When W3B2C2 (space group P63/mmc, #194) is calculated with r²SCAN, the E_f is -0.15 eV per atom.